tetragonal Al5 Co2 Ta1 (I4/mmm, no. 139) / PET-OMat-S (machine-learned potential) / B_0: 141 GPa
tetragonal K1 Nb1 O4 Rb2 (I-42m, no. 121) / SevenNet-0+D3(BJ) (machine-learned potential) / B_0: 31 GPa
rhombohedral Co3 Ni3 Pt2 (R3m, no. 160) / EAM (force field) / B_0: 183 GPa
NbCo3Al2 (P4/mmm) / MACE-MPA-0 (machine-learned potential) / B_0: 189 GPa
rhombohedral Au1 Co1 Mg4 Rh2 (R-3m, no. 166) / SevenNet-0 (machine-learned potential) / B_0: 94 GPa
trigonal Ga5 In3 S3 Se5 (P3m1, no. 156) / PET-OMat-S+D3(BJ) (machine-learned potential) / B_0: 31 GPa
rhombohedral Cr3 Cu2 S8 Ta1 (R-3m, no. 166) / r2SCAN (remark: not the ground state) / B_0: 98 GPa
cubic Co3 Ti1 (Pm-3m, no. 221), same cell size and shape as ZrCo3 / SevenNet-l3i5 (machine-learned potential) / B_0: 138 GPa